Computed values

When GdPdAl [P-62m] is calculated with r2SCAN, the calculated density is 7.97 g cm⁻³, the energy relative to competing phases is 8 meV per atom, the energy of cohesion is 4.76 eV/atom and the electronic DOS g(E$_F$) is 0.54 per eV per atom.

When La$_3$Al [Cmcm, #63] is calculated with PBE, the calculated density is 5.78 g cm⁻³, the energy relative to competing phases is 41 meV per atom, the energy of cohesion is 4.20 eV/atom and the electronic DOS g(E$_F$) is 1.20 per eV per atom. In experiments on La3Al (hexagonal, P63/mmc), the density is 5.971 g/cm³ (X-ray density).

When MnFeBeSi [I$\bar{4}$m2, #119] is calculated with r2SCAN, the calculated density is 6.04 g cm⁻³, the energy of cohesion is 4.27 eV/atom and the electronic DOS g(E$_F$) is 0.45 per eV per atom.

When NiMn$_2$SbO$_6$ [P1, #1] is calculated with r2SCAN+U, the calculated density is 5.87 g cm⁻³ and the energy relative to competing phases is 39 meV per atom.